DFT results

With EAM (force field), we obtain for Pd2Ag2Al (space group I4/mmm) (+1.5% shear strain between [100] and [001]) (remark: doubtful: it relaxed to a cell whose proportions differ from the given one's by over 8%) a lowest optical phonon frequency at Γ (imaginary shown as negative) of 63.18 cm^-1.